## gaseous Hf(OMe)3(OSiMe3), name: trimethoxo(trimethylsiloxo)hafnium
ωB97M-V//ωB97X-D3(BJ) results
O(2p) character of the hole left by vertical ionisation: 46 %
C(2p) character of the hole left by vertical ionisation: 38 %
H(1s) character of the hole left by vertical ionisation: 6 %
Si(3p) character of the hole left by vertical ionisation: 4 %
RMS radius of the orbital vacated by vertical ionization: 2.5 angstrom

## gaseous P(NH2)(OtBu)2, name: aminobis(tert-butoxy)phosphine
ωB97M-V//ωB97X-D3(BJ) results
O(2p) character of the hole left by vertical ionisation: 34 %
P(3p) character of the hole left by vertical ionisation: 31 %
P(3s) character of the hole left by vertical ionisation: 16 %
C(2p) character of the hole left by vertical ionisation: 7 %
RMS radius of the orbital vacated by vertical ionization: 1.8 angstrom